beta-SiC, W_{Si} defect, 3C polytype, charge +1, spin 1/2, about D2d symmetry, nucleus: C with 4 Si at 1.87 to 1.89 Å, 4.77 Å from the atom with the most spin, mean of 8 alike by r2SCAN on HSE06 geometries (remark: in a test radical the isotropic part was over 25% off the all-electron value) → A_iso(¹³C) 4.31 MHz, dipolar part of the ¹³C hyperfine interaction, (A∥ − A_iso)/2 0.43 MHz
C (Fd-3m), Pt on C's site, charge -2, spin 1, about C3v symmetry, nucleus: C with 4 C at 1.51 to 1.56 Å, 3.86 Å from the atom with the most spin, mean of 3 alike by r2SCAN on HSE06 geometries (remark: the ground state is unsure; in a test radical the isotropic part was over 25% off the all-electron value) → A_iso(¹³C) 8.27 MHz, dipolar part of the ¹³C hyperfine interaction, (A∥ − A_iso)/2 0.70 MHz